compound  system  functional  remark  result
gas-phase dissociative ionization e⁻ + IrCp(C4H6) → IrCp⁺ + 1,3-C4H6 + 2 e⁻  ligand: butadiene  r2SCAN-D4//ωB97X-D3(BJ)  not checked against measurements  reaction threshold energy from thermochemistry at 0 K 11.30 eV
a-InGaZnO$_4$ (cooling rate 3 K/ps)  Zn atom (bonded to 4 O; to 5 O without the defect; 3.12 Å from the defect) at interstitial H (charge -1; as a hydroxyl; nearest metals Ga at 2.6 Å, Ga at 2.6 Å, Zn at 3.1 Å, Zn at 3.1 Å and Zn at 3.2 Å)  HSE06 on r2SCAN geometries  such values missed their lab check; a learned potential made the glass; metals trap two of the electrons, and in HSE06 such forms are almost never as stable as charge +1; includes a lasting rearrangement of the glass; the sign means little, as η is near 1  ⁶⁷Zn quadrupolar coupling constant C_Q -30.2 MHz
thermal ALD Mo on Mo(110), pulse sequence MoBr$_4$ → O$_2$ → H$_2$  doses: 10 Pa for 2 s then 100 Pa for 10 s then 100 Pa for 10 s, with 5 s purges  a mean-field microkinetic model on RPBE//rev-vdW-DF2 (worse than guessing on published processes)  this model missed its lab check; saturation is unsure, as dense layers rebuild the surface; etching; that may be false, as this functional puts deposition too far uphill; etching may be this functional's error  net Mo loading per cycle at T = 400 °C -0.92 atoms/nm²
step in which adsorbed MoCl$_4$ and adsorbed SiH$_3$ react to give adsorbed MoCl$_3$ and adsorbed SiH$_3$Cl on Si-terminated tetragonal MoSi$_2$(112)  -  RPBE//rev-vdW-DF2  this method puts whole depositions too far uphill  energy of reaction with all species adsorbed separately -1.07 eV
unsupported ultrathin film of alpha-phase Ga$_2$O$_3$ (corundum, R$\bar{3}$c) consisting of 6 cation layers parallel to (10$\bar{1}$0)  indexed on a 5.0 × 5.0 × 13.4 Å cell, bare  LDA on r2SCAN+rVV10 geometries  not checked against measurements  surface energy γ (mean of both faces) 1.83 J/m^2; energy relative to the bulk β (C2/m) phase 633.1 meV per cation; energy of the crystal that it was cut from relative to the bulk β (C2/m) phase -6.1 meV per cation; vacuum-level difference ΔE$_{vac}$ between the two sides (absolute value) 0.00 eV
the reaction NbH3(cyclo[CCHCHCHCH])(Cp)* → NbH3(Cp)* + cyclo[CCHCHCHCH]* on Si-terminated NbSi2(10-12)  -  optB88-vdW//rev-vdW-DF2  this method puts whole depositions too far uphill; the surface itself rearranges  energy of reaction with all species adsorbed separately -1.07 eV
a-Ga-Zn-O (cation ratio Ga:Zn = 5:1)  Ga atom (bonded to 4 O; 3.99 Å from the defect) at interstitial H (charge -1; as a hydroxyl; nearest metals Zn at 2.4 Å, Ga at 2.4 Å, Ga at 2.9 Å, Ga at 3.1 Å and Ga at 3.6 Å)  r2SCAN meta-GGA  such values missed their lab check; a learned potential made the glass; metals trap two of the electrons, and in HSE06 such forms are almost never as stable as charge +1; includes a lasting rearrangement of the glass  ⁷¹Ga quadrupole coupling C_Q (eQV_zz/h) -18.6 MHz; quadrupolar asymmetry parameter η$_Q$ 0.82
EtI adsorbed on Co(0001), with a full layer of H in fcc hollows  coverage 1.19 per nm², intact  r2SCAN+rVV10  -  net Bader charge of the adsorbate 0.01 e; work function change upon adsorption -0.12 eV; modulus of the adsorbate's Hirshfeld-projected spin magnetic moment 0.01 μ_B